Computed values

[RPBE] diffusion of the pair of substitutional Cu and a vacancy on Ti sites along the Σ11 (113)[1-10] symmetric tilt grain boundary in rock-salt TiN (remark: not checked against measurements): segregation energy referenced to the identical defect in bulk TiN (negative values favor segregation) = -1.99 eV